Q: What does r²SCAN+DMFT at 600 K with a fixed double counting, paramagnetic give for Zr2FeSi2 (space group P4/mbm) (double counting: fixed, bands: r2scan, kelvin: 600)?
A: The paramagnet's gap by DMFT is 0.0 eV, the paramagnet's largest lasting local moment along one axis by DMFT is 1.33 μB and the largest instantaneous local moment along one axis by DMFT is 2.06 μB.

Task: estimate the PBEsol+DMFT at 600 K with a fixed double counting, paramagnetic result for TaFe2Si (space group Fm-3m, No. 225) (double counting: fixed, bands: pbesol, kelvin: 600).
Answer: paramagnet's gap by DMFT 0.0 eV, mass enhancement by DMFT 2.10, electronic heat capacity coefficient γ by DMFT, per formula unit 25.0 mJ/(mol K²), paramagnet's largest lasting local moment along one axis by DMFT 0.60 μB and largest instantaneous local moment along one axis by DMFT 1.72 μB

Task: estimate the PBEsol+DMFT at 600 K with a fixed double counting, paramagnetic result for Fe5W8Ti2 (space group P42/mnm, No. 136) (double counting: fixed, bands: pbesol, kelvin: 600).
Answer: paramagnet's gap by DMFT 0.0 eV, mass enhancement by DMFT 1.77, electronic heat capacity coefficient γ by DMFT, per formula unit 88.6 mJ/(mol K²), paramagnet's largest lasting local moment along one axis by DMFT 0.96 μB and largest instantaneous local moment along one axis by DMFT 2.01 μB

Q: What does r²SCAN+DMFT at 600 K with a fixed double counting, paramagnetic give for Fe3Mn8Nb2Hf5Sc (space group P-6m2, No. 187) (double counting: fixed, bands: r2scan, kelvin: 600)?
A: The paramagnet's gap by DMFT is 0.0 eV, the paramagnet's largest lasting local moment along one axis by DMFT is 0.91 μB and the largest instantaneous local moment along one axis by DMFT is 2.28 μB.

Task: estimate the r²SCAN+DMFT at 600 K with a fixed double counting, paramagnetic result for NiCoSi4 (space group R-3m, No. 166).
Answer: paramagnet's gap by DMFT 0.0 eV, mass enhancement by DMFT 1.00, electronic heat capacity coefficient γ by DMFT, per formula unit 2.3 mJ/(mol K²), largest instantaneous local moment along one axis by DMFT 1.24 μB and paramagnet's largest lasting local moment along one axis by DMFT 0.00 μB

Q: What does r²SCAN+DMFT at 600 K with a fixed double counting, paramagnetic give for VCr3Al2 (space group P4mm) (double counting: fixed, bands: r2scan, kelvin: 600)?
A: The paramagnet's gap by DMFT is 0.0 eV, the mass enhancement by DMFT is 1.40, the electronic heat capacity coefficient γ by DMFT, per formula unit is 21.0 mJ/(mol K²), the paramagnet's largest lasting local moment along one axis by DMFT is 0.40 μB and the largest instantaneous local moment along one axis by DMFT is 2.03 μB.

Q: What does PBEsol+DMFT at 600 K with a fixed double counting, paramagnetic give for Nb5Ge4 (space group Pnma)?
A: The paramagnet's gap by DMFT is 0.0 eV, the mass enhancement by DMFT is 1.11, the electronic heat capacity coefficient γ by DMFT, per formula unit is 15.0 mJ/(mol K²), the largest instantaneous local moment along one axis by DMFT is 1.75 μB and the paramagnet's largest lasting local moment along one axis by DMFT is 0.11 μB.

Q: What does PBEsol+DMFT at 600 K with a fixed double counting, paramagnetic give for Fe4Y3B4H2 (space group I4/mmm, No. 139) (double counting: fixed, bands: pbesol, kelvin: 600)?
A: The paramagnet's gap by DMFT is 0.0 eV, the mass enhancement by DMFT is 1.79, the electronic heat capacity coefficient γ by DMFT, per formula unit is 61.8 mJ/(mol K²), the paramagnet's largest lasting local moment along one axis by DMFT is 0.69 μB and the largest instantaneous local moment along one axis by DMFT is 1.87 μB.

Q: What does PBEsol+DMFT at 600 K with a fixed double counting, paramagnetic give for NiCuCa2N2 (space group P42/mnm, No. 136) (double counting: fixed, bands: pbesol, kelvin: 600)?
A: The paramagnet's gap by DMFT is 0.4 eV, the paramagnet's largest lasting local moment along one axis by DMFT is 0.79 μB and the largest instantaneous local moment along one axis by DMFT is 1.09 μB.

Q: What does r²SCAN+DMFT at 600 K with a fixed double counting, paramagnetic give for Cr4Ta2SiC4P (space group Pmma, No. 51) (double counting: fixed, bands: r2scan, kelvin: 600)?
A: The paramagnet's gap by DMFT is 0.0 eV, the paramagnet's largest lasting local moment along one axis by DMFT is 0.92 μB and the largest instantaneous local moment along one axis by DMFT is 2.13 μB.

Q: What does PBEsol+DMFT at 600 K, paramagnetic give for VNb16TiCr2O14 (space group P4/mmm, No. 123) (double counting: following, bands: pbesol, kelvin: 600)?
A: The paramagnet's gap by DMFT is 0.0 eV, the mass enhancement by DMFT is 1.44, the electronic heat capacity coefficient γ by DMFT, per formula unit is 77.8 mJ/(mol K²), the lasting local moment by DMFT is 1.13 μB and the instantaneous local moment by DMFT is 2.36 μB.

Task: estimate the PBEsol+DMFT at 600 K with a fixed double counting, paramagnetic result for PdFeZr2 (space group Fm-3m, No. 225) (double counting: fixed, bands: pbesol, kelvin: 600).
Answer: paramagnet's gap by DMFT 0.0 eV, mass enhancement by DMFT 1.21, electronic heat capacity coefficient γ by DMFT, per formula unit 10.2 mJ/(mol K²), paramagnet's largest lasting local moment along one axis by DMFT 0.45 μB and largest instantaneous local moment along one axis by DMFT 1.84 μB

Task: estimate the r²SCAN+DMFT at 600 K with J = 0.45 eV and a fixed double counting, paramagnetic result for VHf4C3S2 (space group P-3m1, No. 164) (j: 0.45, double counting: fixed, bands: r2scan, kelvin: 600).
Answer: paramagnet's gap by DMFT 0.0 eV, mass enhancement by DMFT 1.37, electronic heat capacity coefficient γ by DMFT, per formula unit 10.5 mJ/(mol K²), paramagnet's largest lasting local moment along one axis by DMFT 0.57 μB and largest instantaneous local moment along one axis by DMFT 1.84 μB

Task: estimate the r²SCAN+DMFT at 600 K with a fixed double counting, paramagnetic result for Mn6Ta3Ti3Ge5Si (space group Amm2, No. 38) (double counting: fixed, bands: r2scan, kelvin: 600).
Answer: paramagnet's gap by DMFT 0.0 eV, paramagnet's largest lasting local moment along one axis by DMFT 0.96 μB and largest instantaneous local moment along one axis by DMFT 2.19 μB

Q: What does PBEsol+DMFT at 600 K with a fixed double counting, paramagnetic give for W2Mo2Mn3 (space group P6/mmm) (double counting: fixed, bands: pbesol, kelvin: 600)?
A: The paramagnet's gap by DMFT is 0.0 eV, the mass enhancement by DMFT is 1.57, the electronic heat capacity coefficient γ by DMFT, per formula unit is 36.1 mJ/(mol K²), the paramagnet's largest lasting local moment along one axis by DMFT is 0.71 μB and the largest instantaneous local moment along one axis by DMFT is 2.10 μB.

Task: estimate the PBEsol+DMFT at 600 K with a fixed double counting, paramagnetic result for Mn6Ti3ZrSi2 (space group P3m1, No. 156) (double counting: fixed, bands: pbesol, kelvin: 600).
Answer: paramagnet's gap by DMFT 0.0 eV, mass enhancement by DMFT 1.99, electronic heat capacity coefficient γ by DMFT, per formula unit 62.1 mJ/(mol K²), paramagnet's largest lasting local moment along one axis by DMFT 0.98 μB and largest instantaneous local moment along one axis by DMFT 2.26 μB